DFT results

r2SCAN+rVV10 gives the reaction Si-C + HBr → Si-Br + H-C of one molecule with one Si-C bond in hydrogenated amorphous silicon carbide (SiC:H) with 42% H (modelled as Si40C44H60) (at one 1.88 Å bond picked as typical, with the attacked Si bonded to 4 C, and the leaving C to 2 H and 2 Si at angles of 107°, 108° and 111° to the bond) (remark: this method missed its lab check on reaction energies; the glass is a bond-switching model) a reaction energy relative to the gas-phase molecule and the pristine glass (negative = exothermic) of 1.39 eV.
PBE0-D3(BJ) on r2SCAN+rVV10 geometries predicts that the reaction Si-O + NH3 → Si-NH2 + H-O of one molecule with one Si-O bond in amorphous HfSiO4 (mean over 3 typical bonds) (remark: barely checked against measurements; a learned potential made the glass; probably about 0.2 eV too low, to judge by coupled cluster on molecules; the search is unsure in glasses with a metal; at some sites the attacked bond doesn't fully break; the search may have missed a lower form; at some sites a higher saddle may lie on the way) has a reaction barrier measured from the free molecule and the empty glass of 1.53 eV.